[r2SCAN] monoclinic BaPt2Zn3 [C2/m]: formation enthalpy = -0.63 eV atom⁻¹
[r2SCAN+rVV10] rhombohedral palladium diselenide (PdSe2) [R-3m]: formation enthalpy = -0.28 eV atom⁻¹